Simulation summary

| Formula | Space group | Case | Theory | Remark | Result |
|---|---|---|---|---|---|
| monoclinic ZrO2 | P21/c | Sr on Zr's site next to interstitial H, charge -1, atom: Zr with 7 O at 2.13 to 2.19 Å and 1 H at 2.31 Å, 2.3 Å from the defect | r²SCAN ΔSCF | such values missed their lab check, which had only other elements | Zr 3d core-level shift (CLS) referenced to the ideal bulk crystal 0.01 eV; initial-state Zr 3d binding-energy shift with respect to the pristine crystal 0.01 eV; final-state contribution to the Zr 3d core-level shift relative to the perfect crystal 0.00 eV |
| amorphous Hf0.5Zr0.5O2 film on amorphous SiO2 | - | Zr atom (bonded to 5 O at 2.01 to 2.33 Å and 1 Hf at 3.63 Å; 1.9 Å from the defect's centre; 3.7 Å into the amorphous Hf0.5Zr0.5O2 from the interface) at an O vacancy (charge 0; 2.7 Å into the amorphous Hf0.5Zr0.5O2 from the interface) in a stack | r²SCAN ΔSCF on HSE06 geometries | atoms' shifts narrowly missed their lab check; one small model of the interface | Zr 3d CLS vs. mean BE inside defect-free a-Hf0.5Zr0.5O2 -0.98 eV |